Computed values

Compound, Case, Theory, Remark, Result
the reaction Ir(cod)(Cp)* → Ir(cod)* + (Cp)* on Ir(100), "cod: 1,5-cyclooctadiene", harmonic transition-state theory on r2SCAN+rVV10//rev-vdW-DF2, the same calculation in rev-vdW-DF2 missed its lab check on barriers; DFT didn't follow the whole path, "log10(kf/s⁻¹) at 200 °C 10.1; log10(kf/s⁻¹) at 300 °C 10.5; log10(kf/s⁻¹) at 400 °C 10.7; log10(k_rev/s⁻¹) at 300 °C, per site at unit coverages -26.0; log₁₀ of the surface reaction probability per collision from the gas phase at 300 °C 0.0"
the reaction Al(CH3)F2* → AlF2* + CH3* on Al-terminated NiAl(100), -, harmonic transition-state theory on r2SCAN+rVV10//rev-vdW-DF2, the same calculation in rev-vdW-DF2 missed its lab check on barriers, "log10(kf/s⁻¹) at 200 °C 5.2; log10(kf/s⁻¹) at 300 °C 6.5; log10(kf/s⁻¹) at 400 °C 7.3; log10(k_rev/s⁻¹) at 300 °C, per site at unit coverages 8.3; log₁₀ of the surface reaction probability per collision from the gas phase at 300 °C 0.0"
"bond-breaking step MoI₄* → MoI₃* + I* on aluminum-precovered molybdenum (110), 14.3 Al nm⁻²", slab cell with a surface area of 1.12 nm², harmonic transition-state theory on RPBE//rev-vdW-DF2, "may be too fast, as any rise to the separated fragments isn't counted", log10(kf/s⁻¹) at 200 °C 10.0; log10(kf/s⁻¹) at 300 °C 10.4; log10(kf/s⁻¹) at 400 °C 10.8; log₁₀ of the surface reaction probability per collision from the gas phase at 300 °C 0.0
surface reaction CH₂C(O)CHCO* + O* ⟶ CHC(O)CHCO* + OH* on the Rh(100) slab, -, harmonic transition-state theory on optB88-vdW//rev-vdW-DF2, the same calculation in rev-vdW-DF2 missed its lab check on barriers, "log10 of the forward rate coefficient in s⁻¹ per surface site at 200 °C, for unit coverages of the reactants -0.2; log10 of the forward rate coefficient in s⁻¹ per surface site at 300 °C, for unit coverages of the reactants 2.0; log10 of the forward rate coefficient in s⁻¹ per surface site at 400 °C, for unit coverages of the reactants 3.5; log10(k_rev/s⁻¹) at 300 °C, per site at unit coverages 5.1"
reaction Cu(hfac)(cod)* → Cu(cyclo[CCH2CH2CHCHCH2CH2CH])(hfac)* + H* on Al-terminated θ-CuAl2(001), "cod: 1,5-cyclooctadiene, hfac: hexafluoroacetylacetonate", harmonic transition-state theory on rev-vdW-DF2, "this method missed its lab check on barriers; a bond is so stretched that an adsorbate may be little more than its pieces; a lower path, on which other bonds change too, may exist; it probably has a faster way to split", log10(kf/s⁻¹) at 200 °C -1.1; log10(kf/s⁻¹) at 300 °C 1.3; log10(kf/s⁻¹) at 400 °C 3.0
"on Ru(101̄5), the step Ru(cyclo-CCHCHCHCHCH)(a) → Ru(a) + cyclo-CCHCHCHCHCH(a)", -, harmonic transition-state theory on RPBE//rev-vdW-DF2, "an adsorbate's ring lies on the surface, and has nearly left its metal; no saddle, and the path may rise further", log10(kf/s⁻¹) at 200 °C 9.1; log10(kf/s⁻¹) at 300 °C 9.7; log10(kf/s⁻¹) at 400 °C 10.1
dissociation of adsorbed CH₃O into adsorbed CH₃ and O on the Al/Ru-terminated RuAl(110) surface, -, harmonic transition-state theory on optB88-vdW//rev-vdW-DF2, the same calculation in rev-vdW-DF2 missed its lab check on barriers, "log10(kf/s⁻¹) at 200 °C 1.1; log10(kf/s⁻¹) at 300 °C 3.1; log10(kf/s⁻¹) at 400 °C 4.5; log10(k_rev/s⁻¹) at 300 °C, per site at unit coverages -2.2"
reaction cyclo[CH(Si)CHCHCHCH]* → (Cp)* + Si* on Mo/Si-terminated tetragonal MoSi2(110), -, harmonic transition-state theory on r2SCAN+rVV10//rev-vdW-DF2, the same calculation in rev-vdW-DF2 missed its lab check on barriers, "log10(kf/s⁻¹) at 200 °C 8.4; log10(kf/s⁻¹) at 300 °C 9.2; log10(kf/s⁻¹) at 400 °C 9.8; log10(k_rev/s⁻¹) at 300 °C, per site at unit coverages 7.1"